[r2SCAN+SOC] Ag2Cu3Ge [R-3m]: formation energy = 0.03 eV/atom
[vdW-DF2] HfSTe [C2/m]: formation energy = -1.27 eV/atom